DFT results

Crystal, Symmetry, System, Method, Electron affinity (EA) [eV]
arsenic(III) selenide, P2_1/c, "atomically thin sheet, 1-layer slab", PBE+D3, 3.58
CsCNS, Pnma, "(100) facet, 12.3 Å thick film", HSE06@PBE, 1.13